Computed values

Q: What does GAM give for substitutional oxygen on the sulfur site (OS) (next to 2 Cu and 2 Ge) in copper germanium sulphide (Imm2) (1 in every 15 substituted) (remark: doubtful: it includes the strain energy of another functional's geometry)?
A: The substitutional energy is -1.04 eV.

Q: What does PET-OMat-S (machine-learned potential) give for substitutional zinc on the aluminum site (ZnAl) in iron aluminum silicide (Fe5Al2Si) (Fmmm) (1 in every 8 substituted)?
A: The substitutional energy is 1.20 eV.

Task: estimate the r²SCAN+SOC result for substitutional germanium on the silicon site (GeSi) in barium platinum silicide (Ba2PtSi) (Amm2) (1 in every 8 substituted) (remark: doubtful: it includes the strain energy of another functional's geometry).
Answer: substitutional energy -0.14 eV

Task: estimate the PET-OMat-S (machine-learned potential) result for substitutional manganese on the lithium site (MnLi) in rubidium lithium arsenide (Rb2LiAs) (Cmcm) (1 in every 8 substituted).
Answer: substitutional energy 1.20 eV

Task: estimate the r²SCAN+SOC result for substitutional silver on the zinc site (AgZn) in Pt-Pd-Zn compound Pt2PdZn4 (I4/mmm) (1 in every 16 substituted) (remark: doubtful: it includes the strain energy of another functional's geometry).
Answer: substitutional energy 0.87 eV

Q: What does rev-vdW-DF2 give for substitutional aluminum on the tin site (AlSn) in lead tin telluride (PbSnTe2) (Amm2) (1 in every 6 substituted)?
A: The substitutional energy is 0.43 eV.

Q: What does LDA give for substitutional bismuth on the germanium site (BiGe) in strontium magnesium germanide (SrMgGe) (Pnma) (1 in every 8 substituted) (remark: doubtful: it includes the strain energy of another functional's geometry)?
A: The substitutional energy is 0.04 eV.

Q: What does r2SCAN give for substitutional cadmium on the platinum site (CdPt) (10-fold site) in platinum germanide (Pt2Ge) (P31m) (1 in every 18 substituted)?
A: The substitutional energy is 1.09 eV.

Q: What does mBEEF give for substitutional indium on the titanium site (InTi) in Ti-Pd compound Ti2Pd3 (C2/m) (1 in every 12 substituted) (remark: doubtful: it includes the strain energy of another functional's geometry)?
A: The substitutional energy is 0.19 eV.

Q: What does rSCAN give for substitutional bromine on the oxygen site (BrO) in delafossite silver gallate (R-3m) (1 in every 14 substituted) (remark: doubtful: it includes the strain energy of another functional's geometry)?
A: The substitutional energy is 4.31 eV.

Task: estimate the r2SCAN result for substitutional gallium on the tin site (GaSn) (site 1 of 3) in gold tin antimonide (AuSn4Sb3) (Pmn21) (1 in every 16 substituted).
Answer: substitutional energy -0.11 eV

Task: estimate the SevenNet-l3i5 (machine-learned potential) result for Ni substituting for Cu in CuGa5 (I4/mcm) (1 in 4).
Answer: substitutional energy -0.76 eV